First-principles data

RuCoNi2Si8 [P4/mmm]
functional: HSE
elastic stiffness coefficient c33: 248.2 GPa
elastic stiffness coefficient c44: 88.83 GPa
ν_VRH: 0.359
polycrystalline longitudinal sound velocity: 7.132 km/s
polycrystalline shear wave velocity: 3.347 km/s
Debye temperature Θ_D from the average sound velocity: 474.7 K

YCoAl5 [P4/mmm]
functional: r2SCAN+rVV10
formation energy per atom: -0.46 eV atom⁻¹

Ga5Sb3Se3 [Pmm2]
functional: LDA
remark: doubtful: the gap is so narrow that the bands may be crossed or inverted
calculated E_g (direct): 0.055 eV

MgTe [R-3m], uniaxially strained by +2% along [11-20]
functional: HSE06+D3
remark: without LO-TO splitting
highest-frequency Γ mode without LO–TO splitting: 257 cm⁻¹